DFT results

Ga2TaO5 [P-3m1] by DFT-r2SCAN -> formation energy from the elements -2.1 eV atom⁻¹
CrP2N5 [C2/c] by r²SCAN+rVV10 -> formation energy from the elements -0.2 eV atom⁻¹
orthorhombic lanthanum bismuth oxide LaBi3O6 [Cmcm] by r²SCAN+rVV10 -> formation energy from the elements -2.0 eV atom⁻¹
tetragonal manganese platinum arsenide Mn5PtAs2 [P4/nmm] by r²SCAN+rVV10 -> formation energy from the elements -0.5 eV atom⁻¹
CaZn3S4 [I-42m] by DFT-r2SCAN -> formation energy from the elements -1.2 eV atom⁻¹
rhombohedral thallium iridium oxide Tl6IrO12 [R-3] by DFT-r2SCAN -> formation energy from the elements -0.8 eV atom⁻¹
rhombohedral Zr-Nb-Fe-Ni compound ZrNb2Fe4Ni [R3m] by DFT-r2SCAN -> formation energy from the elements -0.1 eV atom⁻¹
monoclinic gallium chromium molybdenum telluride GaCrMoTe4 [C2/m] by r²SCAN+rVV10 -> formation energy from the elements -0.3 eV atom⁻¹